Calculated properties

[r2SCAN meta-GGA] gaspéite (nickel(II) carbonate), neutral point defect Cᵢ, vs. pure elements, 40 atoms/cell (remark: not the ground state): defect formation enthalpy ΔHf = 5.6 eV
[DFT (PBEsol)] CdHg₂Zn₂Se₅ [No. 44]: lowest optical phonon frequency at Γ (imaginary shown as negative) = 16.80 cm-1
[r2SCAN meta-GGA] (001) LaAu₄ surface [No. 139], film thickness 9.7 Å: specific surface energy = 0.9 J m-2
[HISS] BaSr₈Ca₄, (100) thin film, thickness: approx. 7 Å, indexing: ordered cell, substitution: Na for outermost Ca: computed energy band gap = 0.0 eV
[HSE06 hybrid DFT] (010) CdHg₂STe₂ surface [No. 36], film thickness 7.7 Å: VBM depth below vacuum = 5.7 eV
[DFT (PBEsol)] SrCa2LaNi [P4/mmm], neutral Ni vacancy, 30-atom cell, from the pure elements: defect formation enthalpy ΔHf = 0.6 eV
[DFT (PBEsol)] Zr₄InC₂S [No. 187], neutral point defect V_Zr (site 1 of 2), vs. pure elements, 32 atoms/cell: defect formation enthalpy ΔHf = 5.2 eV
[WC] ScInAl₂N₄ [No. 166] (remark: doubtful: it includes the strain energy of another functional's geometry): ΔHf = -1.3 eV per atom
[DFT (PBEsol)] KAuTe [No. 194], point defect As_Te, 1/8 substitution (remark: doubtful): net spin magnetisation per cell = 0.312 Bohr magnetons, maximum atom-resolved spin moment = 0.026 Bohr magnetons
[r2SCAN+rVV10] WMo₃Se₂Te₆ [No. 8]: cell length a = 28.45 angstrom, unit cell dimension b = 3.480 angstrom, c-axis lattice parameter = 6.028 angstrom
[r2SCAN meta-GGA] SrPb₃S₄ [No. 65], point defect Cl_S (next to 5 Pb and 1 Sr), 1/16 substitution: cell length a = 8.479 angstrom, unit cell dimension b = 12.02 angstrom, c-axis lattice parameter = 4.277 angstrom, average bond length at the dopant site (6 nearest neighbors) = 3.146 angstrom, relative change in volume per atom = 1.063 %
[DFT-LDA] KNaLiLaI6 [R3]: ΔHf = -1.7 eV per atom
[DFT (PBEsol)] (112̄0) Ge₃Si₂C surface [No. 156], film thickness 3.7 Å: specific surface energy = 0.5 J m-2
[r2SCAN+D4] Na3Sr3Sb2Bi [P-62m], (10-10) surface, 14.2 Å film: electron affinity (EA) = 2.1 eV
[DFT (PBEsol)] SrIn₂SnO₆ [No. 146], point defect Rb_Sr, 1/4 substitution: net spin magnetisation per cell = 1 Bohr magnetons, maximum atom-resolved spin moment = 0.156 Bohr magnetons
[HSE06 hybrid DFT] Hf4ZnGa [P4/mcc], (101) surface, 4.0 Å film: computed energy band gap = 0.0 eV